Simulation summary

At the GGA-PBEsol level, BaSrCu3O5 (space group Amm2) shows a formation energy of -1.5 eV/atom. At the HSE level, MgScAu₂ (space group P6₃/mmc) (remark: doubtful: it includes the strain energy of another functional's geometry) shows a formation energy of -0.7 eV/atom. At the GGA-PBEsol level, LaLuPS (space group R3m) shows a formation energy of -1.9 eV/atom. At the GGA-PBEsol level, TaPt₃ (space group P4/mmm) shows a formation energy of -0.5 eV/atom. According to HSE, BaInGa₃ (space group I4̄m2) has a formation energy of -0.5 eV/atom. According to rVV10+SOC, Ga₃AlP₂Sb₂ (space group Cmm2) has a formation energy of -0.2 eV/atom. At the OFR2 level, ReCrB₂ (space group Amm2) shows a formation energy of -0.3 eV/atom. At the GGA-PBEsol level, YNbO4 (space group Cmmm) shows a formation energy of -3.1 eV/atom. According to LAK, LaTaSi (space group P4/nmm) has a formation energy of -0.6 eV/atom. At the PET-OMAD-S (machine-learned potential) level, AgAl (space group Pmma) shows a formation energy of -0.1 eV/atom. According to PET-MAD-S 1.6 (machine-learned potential), Sr₄BaS₅ (space group I4/mmm) has a formation energy of -2.5 eV/atom. According to GGA-PBEsol, Hf₃VN₄ (space group Pmmm) has a formation energy of -1.7 eV/atom. At the HSE level, SrCoSi₆ (space group P4/mmm) shows a formation energy of -0.1 eV/atom. According to PBEsol+D3(BJ), Rb₃I₂ClF₆ (space group C2/m) (remark: doubtful: it includes the strain energy of another functional's geometry) has a formation energy of -2.0 eV/atom. At the GGA-PBEsol level, TiGe₃C₄ (space group R3m) shows a formation energy of 0.3 eV/atom. At the GGA-PBEsol level, LiKSO₄ (space group I4̄) shows a formation energy of -2.0 eV/atom. At the RPA@r2SCAN level, L21 TiCu₂Al shows a formation energy of -0.3 eV/atom. At the HSE level, CsSeO₄ (space group P1̄) shows a formation energy of -0.9 eV/atom. According to HSE, FrBr2 (space group C2/m) has a formation energy of -1.3 eV/atom. According to r²SCAN, TiMo₂Ni₉ (space group Fmmm) has a formation energy of -0.2 eV/atom. According to GGA-PBEsol, Li₂BF₅ (space group I4₁/amd) has a formation energy of -3.0 eV/atom. According to HSE, BaMg2Si2 (space group I4/mmm) (remark: doubtful: it includes the strain energy of another functional's geometry) has a formation energy of -0.4 eV/atom. At the rMS-RPBEl level, Hf2CN (space group Pmma) (remark: doubtful: it includes the strain energy of another functional's geometry) shows a formation energy of -1.2 eV/atom. According to HSE, Ni8LiCu3 (space group P-3m1) has a formation energy of 0.0 eV/atom. According to LDA, ScAl4P5 (space group I-4) (remark: doubtful: it includes the strain energy of another functional's geometry) has a formation energy of -0.6 eV/atom. At the SevenNet-l3i5+D3(BJ) (machine-learned potential) level, CsRbLi₂Zn₂O₄ (space group C222) shows a formation energy of -1.6 eV/atom. At the HSE level, Na₂HfWO₆ (space group R3̄) shows a formation energy of -2.6 eV/atom. At the PET-MAD-S 1.6 (machine-learned potential) level, GaNbF₆ (space group Fm3̄m) shows a formation energy of -2.9 eV/atom. At the r2SCAN+SOC level, AuIn₄ (space group Ccce) (remark: doubtful: it includes the strain energy of another functional's geometry) shows a formation energy of -0.2 eV/atom. According to LDA, BaAs (space group P6̄m2) (remark: doubtful: it includes the strain energy of another functional's geometry) has a formation energy of -1.0 eV/atom. At the GGA-PBEsol level, BaIrNiCu (space group R3m) shows a formation energy of -0.1 eV/atom. According to HSE, Y₃ZnNiCuAl₃ (space group P6̄) (remark: doubtful: it includes the strain energy of another functional's geometry) has a formation energy of -0.6 eV/atom.